transition-state theory on r2SCAN+rVV10 run on glassy Hf2Si2O5N2, reaction Si-O + HBr → Si-Br + H-O of one molecule with one Si-O bond, one site picked for a low-lying TS, d(Si–O) = 1.61 Å, ∠Si–O–Si = 176°, attacked Si bound to 3 O + 1 N, leaving O to 2 Si (remark: not checked against measurements; a learned potential made the glass; other bonds change too; may be several orders of magnitude too high; the search is unsure in glasses with a metal; the attacked bond doesn't fully break; no tunnelling or back reaction) finished: lg r at 25 °C (reaction frequency r per bond in s⁻¹, gas uptake equilibrated at 1 bar) = -14.4
HSE06 ΔSCF on r2SCAN+rVV10 geometries run on a-HfO2 functionalized with OH at 6.7 groups/nm², surface Hf atom (bonded to 6 O, and to Br of the adsorbate; 3.1 Å below the adsorbate-free surface's top heavy atom) beside intact adsorbed SiBr4, adsorbed at an areal density of 0.84/nm² (remark: its lab check passed, but had no case like this; one small patch, and a learned potential made the glass; at best metastable, as a reacted form is lower; less sure for a transition metal in a compound) finished: Hf 4f7/2 CLS relative to the substrate component = 0.54 eV
PBEsol on rescaled r2SCAN geometries run on elemental ruthenium (P63/mmc), cleavage along a (0001) plane doped with Co at Ru sites, 5.26 Co atoms/nm² (1 per 3 primitive surface cells), charge-neutral supercell, cleaved between atomic layers 2.13 Å apart (remark: not checked against measurements; may be of another magnetic state) finished: energy per unit cross-sectional area to cleave into two relaxed surfaces = 5.93 J/m²
rev-vdW-DF2 run on β-Si3N4(0001) with 6.0 NH2 and 6.0 NH per nm², band of the symmetric N-H stretch of weakly hydrogen-bonded NH2 bonded to Hf and Si (the higher in wavenumber of 2 such; one mode per cell) at the reacting site after the step N-HfCl2(NH2)* + NH3 → N-HfCl(NH2)2* + HCl (earlier: HfCl4 binds at N-H and loses Cl as HCl, then NH3 replaces the grafted group's Cl with NH2, releasing HCl), 1.5 nm² cell (remark: the product may have lower forms) finished: bond length averaged over the stretching bonds = 1.021 Å
PBEsol ΔSCF on r2SCAN+rVV10 geometries run on pristine α-Al2O3(0001), surface O atom (bonded to 3 Al, and to Co of the adsorbate; 0.1 Å below the adsorbate-free surface's top heavy atom) beside the adsorbed product of the step CCTBA → CO* + C11H10Co2O5* (CCTBA dissociates at its Co-C bond), adsorbed at an areal density of 0.73/nm² (remark: its lab check passed, but had no case like this; the product may have lower forms) finished: O 1s binding energy (referenced to the vacuum level of the adsorbate-free surface, calibrated to one measured line) = 535.40 eV, O 1s CLS relative to the substrate component = -0.07 eV
LAK on r2SCAN geometries run on amorphous In-Ga-Zn oxide (In:Ga:Zn = 2:3:1), Ga atom (bonded to 5 O at 1.84 to 2.29 Å) (the lower in coupling of 2 such), defect-free, quenched sample 7 (remark: such values missed their lab check; a learned potential made the glass) finished: ⁷¹Ga quadrupole coupling constant (C_Q) = -27.0 MHz
HSE06 run on β-Ga2O3 (C2/m), Al on Ga's site next to Fe on Ga's site, charge +1, spin 2, on the Ga site with 6 O at a mean 2.00 Å and the Ga site with 6 O at a mean 2.00 Å, about C1 symmetry, nucleus: O with 1 Fe at 1.89 Å and 3 Ga at 1.91 to 2.18 Å, 1.89 Å from the atom with the most spin (remark: the ground state is unsure) finished: ¹⁷O A_iso = -3.85 MHz, axial component of the ¹⁷O hyperfine tensor, (A∥ − A_iso)/2 = 3.63 MHz, ¹⁷O quadrupolar coupling constant CQ = -4.41 MHz, quadrupolar asymmetry parameter ηQ = 0.80, Voronoi atomic spin population ρ = -0.049 electrons, atomic s spin population ρs (PAW sphere) = 0.001 electrons
r2SCAN run on monoclinic ZrO2 (P21/c), Si on Zr's site next to interstitial F, charge -1, C1 symmetry, local vibrational mode: the 2nd highest of 4, mainly a stretch of O-Si (remark: its lab check passed, but had no case like this) finished: vibrational frequency in the harmonic approximation = 1036 cm⁻¹, harmonic frequency with the defect's ²⁸Si replaced by ³⁰Si = 1023 cm⁻¹, harmonic LVM frequency with one ¹⁶O located 1.59 Å from the defect Si replaced by ¹⁸O = 1013 cm⁻¹
PBEsol run on clean Rh(111), band of the symmetric Mo-O stretch of O bonded to Mo and Rh (one mode per cell) at the reacting site after the step MoO2Cl2 → MoO2Cl* + Cl*, cell area 1.0 nm² (remark: the product may have lower forms) finished: bond length averaged over the stretching bonds = 1.765 Å
ωB97X-D3(BJ) run on bimolecular gas-phase insertion step SiHCl + RhCl3 → Rh(SiHCl2)Cl2 (remark: a ground state's spin is unsure) finished: Hirshfeld charge on Rh in the product = 0.35 e, Hirshfeld charge on Si in the product = 0.23 e
PBEsol run on amorphous SiO2 with 4.1 OH per nm², band of the O-H stretch of hydrogen-bonded OH bonded to Si (the 2nd highest in wavenumber of 3 such; one mode per cell) at the reacting site after the step O-H* + SiMe3(OMe) → O-SiMe2(OMe)* + CH4, 1.5 nm² cell (remark: not checked against measurements; one small patch, and a learned potential made the glass; the product may have lower forms) finished: infrared intensity per cell for polarization perpendicular to the surface = 1.5 km/mol
HSE06 ΔSCF on r2SCAN geometries run on amorphous In-Zn oxide (In:Zn = 1:2), O atom (neighbours In at 2.06 Å (which has 3 O), In at 2.19 Å (6 O), In at 2.20 Å (6 O); 1.71 Å from the defect) at an O vacancy with two H 4.1 and 4.2 Å away (charge 0; as two H on metals; the missing O was bonded to 4 In; the metals nearest to the vacant site are In at 2.3 Å, In at 2.6 Å, In at 2.6 Å, In at 2.8 Å and Zn at 3.0 Å) (remark: not checked against measurements; a learned potential made the glass) finished: O 1s core-level binding energy shift relative to the O average in the defect-free film = -0.50 eV
r2SCAN run on 4H-carborundum, Sc–vacancy defect pair (Sc(Si)–v(C)), 4H polytype, charge -1, on the C site with 4 Si at 1.88 to 1.90 Å and the Si site with 4 C at 1.88 to 1.89 Å, atom: Sc with 4 C at 2.15 to 2.90 Å and 1 Si at 2.70 Å, part of the defect (remark: the ground state's spin is unsure; the vacancy's electrons may be shared out unevenly) finished: Sc Bader charge q (ground state) = 1.61 e
HSE06 run on C (Fd-3m), Ni on C's site, charge -1, spin 3/2, about Td symmetry, nucleus: C with 4 C at 1.54 to 1.55 Å, 2.95 Å from the atom with the most spin, mean of 12 alike finished: principal ¹³C hyperfine coupling constant of smallest magnitude = 1.47 MHz, ¹³C hyperfine principal value A2 (intermediate in magnitude) = 2.12 MHz, ¹³C hyperfine tensor eigenvalue with the largest absolute value = 3.16 MHz, core spin-polarisation contribution to the ¹³C Fermi contact term = -0.45 MHz
HSE06 on r2SCAN geometries run on amorphous In-Zn-O with In:Zn = 2:1, O atom (bonded to 2 In and 2 Zn; 3.45 Å from the defect) at an O vacancy (charge +2; the missing O was bonded to 1 In and 3 Zn; nearest metals Zn at 1.9 Å, Zn at 2.3 Å, Zn at 2.4 Å, In at 2.5 Å and In at 3.3 Å) (remark: such values missed their lab check; a learned potential made the glass) finished: ¹⁷O quadrupole coupling constant (C_Q) = 2.24 MHz
PBEsol on r2SCAN+rVV10 geometries run on unsupported 5-cation-layer Hf0.5Zr0.5O2 (111) slab cleaved from the centrosymmetric orthorhombic Pbcn phase, planes indexed in a 4.9 × 5.7 × 5.2 Å lattice, alternating hafnium and zirconium planes, NH replacing oxygen at 2 site(s) per 48 Å² on each face (remark: not checked against measurements; it may have no barrier to the lower form; only metastable) finished: surface energy σ (mean of both faces, relative to the crystal and free NH3 and H2O at 0 K) = 2.0 J/m², E − E_ref (ref.: bulk monoclinic P21/c with isolated NH3 and H2O at 0 K) = 763.9 meV per cation
HSE06-D3(BJ)//r2SCAN+rVV10 run on Si(100)-(2×1), with one H on each dimer atom, etch step (*Si)2(*SiH)SiH + CF3(g) → (*Si)2(*SiH)Si• + CHF3(g) (CF3• taking H), 1.18 nm² cell (remark: its k-points omit Γ, so the gap may be too wide) finished: calculated pre-reaction bandgap of the thin slab with surface states = 2.12 eV, position of the slab's highest filled level prior to reaction, with the vacuum level set to zero = -5.50 eV, slab conduction band minimum (CBM) including surface states, relative to vacuum, before reaction = -3.38 eV, calculated Eg of the thin slab at the TS, surface states included = 2.05 eV, calculated electronic gap of the thin product slab (surface states included, no gas-phase products present) = 1.47 eV, highest occupied orbital energy ε_HOMO of the slab relative to E_vac (post-step, any volatile product removed) = -5.30 eV
a collision-limit estimate on PBE0-D3(BJ) run on gas-phase reaction TiBr(OMe)3 → Ti(OMe)3 + Br (remark: not checked against measurements) finished: upper bound on log10(k∞/s⁻¹) at 200 °C = -21.0, upper bound on log10(k∞/s⁻¹) at 300 °C = -14.2, upper bound on log10(k∞/s⁻¹) at 400 °C = -9.5
RPBE//rev-vdW-DF2 run on TaI5 on Si-terminated TaSi2(10-12) with 11.8 preadsorbed Si atoms per nm², surface cell area 1.53 nm² (remark: the same calculation in rev-vdW-DF2 missed its lab check on clean surfaces; an adsorbed state may be short-lived; the clean surface was searched harder than the layer) finished: change in E_ads with respect to the pristine surface (positive = less strongly bound) = 0.83 eV
r2SCAN+rVV10//rev-vdW-DF2 run on SiCl4 adsorbed on Si-terminated IrSi(011) (b < a < c) precovered with 19.1 Ir nm⁻², surface cell area 1.57 nm² (remark: the same calculation in rev-vdW-DF2 missed its lab check on clean surfaces; the surface itself rearranges) finished: binding energy to the surface (negative if bound) = -0.82 eV
RPBE run on Cu substituting for Si at the coincidence interface of Si-terminated CoSi2(111) with Ti(0001), one solute atom per 0.86 nm², matched at 7:12 surface cells, rotated by 10.9°, Ti strained by -2.2% and -2.2% (remark: not checked against measurements; an idealized interface, with no sites tried inside the Ti; the partner has distorted; the interface was relaxed in a higher electronic state) finished: minimum segregation energy over all sites, relative to a substitutional site in bulk CoSi2 (negative if bound) = -0.23 eV
r2SCAN run on diamond-cubic Ge (Fd-3m), As on Ge's site next to N on Ge's site, in its lowest form at each charge finished: lowest eigenvalue of the elastic dipole tensor in charge state 0 (positive for lattice expansion) = -15.1 eV, median of the three elastic dipole tensor eigenvalues for the defect with charge 0 (positive when the crystal tends to expand) = -15.1 eV, P1 in the 0 charge state (elastic dipole principal values ordered P1 ≥ P2 ≥ P3, positive for dilatation of the crystal) = 5.6 eV
r2SCAN molecular dynamics run on (111)-oriented copper with 4.6 × 10¹⁴ hydrogen atoms/cm² added to its bare surface, recoil ejection of CuH from the surface, outward normal recoil on the CuH moiety as a whole, bridging ligands shared with neighbours included, surface coordination 9 Cu-Cu/1 Cu-H/2 H-Cu, Cu 0.91 Å down from the highest atom, 0.66 nm² surface cell, 0 K, 5.276 eV, one trajectory finished: potential energy change at 13.99 fs = 0.28 eV, potential energy change at 27.17 fs = 0.78 eV, potential energy change at 40.34 fs = 1.45 eV, potential energy change at 57.94 fs = 2.44 eV, potential energy change at 75.54 fs = 3.40 eV, potential energy change at 102.15 fs = 4.20 eV
optB88-vdW//rev-vdW-DF2 run on Al(C2H5)3 adsorbed on Al/Ir-terminated IrAl(110) precovered with 2.9 CH2CHCH2 per nm², 1.02 nm² cell (remark: the same calculation in rev-vdW-DF2 missed its lab check on clean surfaces; an adsorbed state may be short-lived; it may split as it lands) finished: binding energy to the surface (negative if bound) = -1.14 eV
r2SCAN run on Mo substituting for Ni at the Σ11 (113)[1-10] symmetric tilt grain boundary in fluorite NiSi2, one solute atom per 0.72 nm² (remark: not checked against measurements; the cut leaves faces that lie above the crystal's plain ones) finished: Rice-Wang embrittlement energy per solute atom, signed negative for embrittlers and positive for cohesion enhancers, solute not redistributed after cleavage = 0.93 eV, ΔW_sep (solute at its as-cleaved surface site) = 0.21 J/m², solute segregation energy to the free surface of NiSi2, substitutional bulk reference, no migration to another surface site after cleavage (negative favours segregation) = 0.22 eV
HSE06-D3(BJ)//r2SCAN+rVV10 run on clean a-InGaZnO4 slab, reaction TiCl4 → TiCl3* + Cl* (dissociative adsorption), 1.16 nm² supercell (remark: not checked against measurements; one patch of a glass that a learned potential made) finished: E_ads before reaction (negative = bound) = -3.29 eV, E(product) − E(separated reactants) = -3.26 eV, reaction energy from the separated reactants to the product, at the best site found = -3.42 eV
DD-PBE0 on HSE06 geometries run on wurtzite aluminium nitride, Ge–H defect pair (Ge(Al)–H(i)), charge +1, spin 1/2, about Cs symmetry, nucleus: Ge with 4 N at 1.87 Å, part of the defect, 2.52 Å from the atom with the most spin (remark: this charge is never the stable one; the isotropic part lacks core polarization) finished: isotropic hyperfine coupling A_iso of the ⁷³Ge nucleus = -3.27 MHz, uniaxial part (A∥ − A_iso)/2 of the Ge-73 hyperfine tensor = -0.27 MHz
harmonic transition-state theory on rev-vdW-DF2 run on reaction Mo(acac)3* → Mo(acac)2* + acac* on Mo(110) precovered with 3.4 C2H5 per nm², 1.75 nm² cell, acac: acetylacetonate (remark: this method missed its lab check on clean surfaces' barriers; may be too fast, as any rise to the separated fragments isn't counted) finished: log10 kf(200 °C) in s⁻¹ = 11.4, log10 kf(300 °C) in s⁻¹ = 12.0, log10 kf(400 °C) in s⁻¹ = 12.5, log10(reaction probability per collision from the gas) at 300 °C, site blocking by the layer ignored = 0.0
HISS run on wurtzite gallium mononitride, Fe–F defect pair (Fe(Ga)–F(i)), total spin moment of 3 μB in the +1 charge state and 4 μB in the 0 charge state, with a metastable structure in the +1 charge state (remark: the same atoms are lower as another defect; the pair isn't bound at some charges) finished: configuration coordinate displacement ΔQ for the +1/0 transition = 2.42 amu^½ Å, maximum displacement of any atom between the q = +1 and q = 0 geometries = 0.21 Å
HSE06 + transition-state theory with r2SCAN prefactors run on H_i defect in amorphous In-Ga-Zn oxide, cation ratio In:Ga:Zn = 1:2:1, S5 (171-atom structural model) (remark: a learned potential made the glass; the activation energy is too high, to judge by measurements; the highest saddle's energy is only estimated) finished: log D0 (base 10, D0 in cm²/s) from the Arrhenius relation D = D0 exp(-Ea/kT), q = +1, 100 to 400 °C = -1.5
ωB97X-D3(BJ) run on the gas-phase protolysis SiH(CH3)(OH)2 + H2O → SiH(OH)3 + CH4 finished: S(TS) − S(separated reactants) at 298 K and 1 bar on the singlet spin surface = -171.8 J/(mol K), ZPVE term in the enthalpy barrier for the singlet channel with respect to infinitely separated reactants = 4.7 kJ mol⁻¹
PBEsol run on iridium (Fm-3m), [001]-oriented step edge on the (110) face, vicinal (650), 14.9 Å terraces, step height 1 ML, no reconstruction, Ir site with CN = 9 for r_cut = 3.25 Å finished: z − z_bulk (z along the outward normal of the vicinal surface) = -0.04 Å, mean signed deviation of bond lengths from their bulk values = -0.8 %, centroid of the occupied d-projected DOS with respect to EF = -3.20 eV